DFT results

DFT-PBEsol run on CHf (space group R3m, No. 160), biaxial ε_∥ = +1.2%, (112̄0) plane finished: lattice strain perpendicular to the (112̄0) planes = -1.424 %
DFT-PBE run on Al₃AsSb₂ (space group P3m1, No. 156), biaxial ε_∥ = -1.5%, (112̄0) plane finished: lattice strain perpendicular to the (112̄0) planes = 0.967 %